Simulation summary

Compound  Symmetry  System  Theory  Remark  Result
Al2GeIr2  No. 164  -  DFT-PBEsol  -  min. optical phonon freq. at Γ (imag. as negative) 120.7 cm-1
ordered CdS0.6Se0.2Te0.2  No. 44  -  r²SCAN+D3(BJ)  -  effective mass of electrons 0.12 mₑ
ordered Mg0.25Cd0.75Se0.5Te0.5  No. 38  -  DFT-HSE06  -  calculated Eg 1.7 eV
MgCdPd3Si  R3m  -1.6% uniaxial strain along [1-100]  MACE-MPA-0 (machine-learned potential)  -  energy relative to the unstrained structure 1.787 meV per atom; σ (uniaxial, tension positive) -2.175 GPa
Cr2CuGa2Ni2Ru  No. 21  -  PET-OMat-S (machine-learned potential)  not the ground state  min. optical phonon freq. at Γ (imag. as negative) 72.18 cm-1
alpha-quartz silica  -  -  DFT (LDA)  -  ΔE relative to C2221 -12.12 meV per atom
ordered Ta1.5Nb1.5Ru  No. 107  -  DFT-HSE06  -  calculated Eg 0.0 eV
Al5As4Sb  I-4m2  -  DFT-r2SCAN  without LO-TO splitting  top zone-centre optical mode 383 cm-1
ordered PbZnS1.5Te0.5  No. 6  -  HISS  doubtful  effective mass of electrons 0.46 mₑ
tantalum phosphide  No. 109  -2.4% [001] uniaxial strain  DFT-r2SCAN  -  mean atomic volume 16 A^3/atom
AgSSeY  No. 35  -  DFT-PBEsol  -  mean atomic volume 22 A^3/atom
Fe4Ga3  No. 139  -  PET-OMat-S (machine-learned potential)  -  min. optical phonon freq. at Γ (imag. as negative) 99.71 cm-1
Al3Cu2Y  No. 191  -  DFT-HSE06  -  min. optical phonon freq. at Γ (imag. as negative) 124.9 cm-1
half-Heusler GeInLi  -  -  PET-OMAD-S (machine-learned potential)  -  E_f -0.3 eV/atom
ordered In0.6Al0.4As0.2Sb0.8  No. 160  under biaxial strain of -1.5% in the (0001) plane  BEEF-vdW  -  energy relative to the unstrained structure 4.320 meV per atom; mean in-plane stress (negative in compression) -1.423 GPa
MoTi8  No. 139  -  DFT-HSE06  -  E_f 0.1 eV/atom
As4Ca3Cu2Mg2  No. 164  -  LDA+SOC  -  E_f -0.9 eV/atom
HfN2Sn3Zr4  No. 69  -  MACE-MPA-0 (machine-learned potential)  -  E_f -0.3 eV/atom
Ta2CrMn2Fe  C2/m  -  r²SCAN+rVV10  doubtful  net magnetic moment μ 0.8 Bohr magnetons per atom
RbMgAsCl6  P312  -  r²SCAN+SOC  -  E_f -1.6 eV/atom
GaIn5Sb6  No. 157  -  DFT-PBEsol  -  C44 17.52 GPa; ν (Hill average) 0.290; hardness (Vickers, empirical estimate) 3.233 GPa; longitudinal sound speed in the polycrystalline material 3.573 km/s; transverse acoustic velocity vT in polycrystalline form 1.942 km/s; Debye temperature derived from elastic moduli 200.1 K
ordered CdPbSe0.5Te1.5  No. 156  -  DFT-r2SCAN  -  density 5.856 g cm⁻³; ⟨dNN⟩ 2.896 angstrom; a 4.640 angstrom; c-axis lattice parameter 16.74 angstrom; mean distance d_avg of the 4 nearest atoms from the Pb site 3.060 angstrom
orthorhombic barium disilicide  -  under biaxial strain of +1.6% in the (010) plane  DFT-PBEsol  -  energy relative to the unstrained structure 2.682 meV per atom; mean in-plane stress (negative in compression) 0.932 GPa
PdSi2  No. 140  with the lattice vectors of CoSi2  SevenNet-0 (machine-learned potential)  -  min. optical phonon freq. at Γ (imag. as negative) 70.56 cm-1